Calculated properties

Calculations on the reaction Rh(hfac)(CO)2* + O* → Rh(hfac)(CO)* + CO2* on Rh(111) precovered with 7.6 O per nm² (1.57 nm² cell, hfac: hexafluoroacetylacetonate) with harmonic transition-state theory on optB88-vdW//rev-vdW-DF2 (remark: the same calculation in rev-vdW-DF2 missed its lab check on clean surfaces' barriers; the layer rearranges into a higher form than its reference, and a lower one may exist; the layer has a lower arrangement that the search missed; the search may have missed a lower arrangement of the layer; the barrier may be too low, as DFT didn't follow the whole path; DFT didn't follow the whole path; may be too fast, as any rise to the separated fragments isn't counted) yield a common logarithm of the rate constant of the forward reaction in s⁻¹ per site, at 200 °C and unit coverages of -0.9, a common logarithm of the rate constant of the forward reaction in s⁻¹ per site, at 300 °C and unit coverages of 1.5 and a common logarithm of the rate constant of the forward reaction in s⁻¹ per site, at 400 °C and unit coverages of 3.2.